Simulation summary

With HSE06, we obtain for the point defect Ta_Zn in magnesium zinc selenide (MgZnSe2) (space group P-4m2) (an ordered alloy) a shortest Ta–Se bond length, q = +3 of 2.41 Å, a Δr(Ta) from the lattice site, q = +3 of 0.01 Å, a shortest Ta–Se bond length, q = +1 of 2.53 Å, a Δr(Ta) from the lattice site, q = +1 of 0.00 Å, a shortest Ta–Se bond length, q = 0 of 2.50 Å and a Δr(Ta) from the lattice site, q = 0 of 0.41 Å.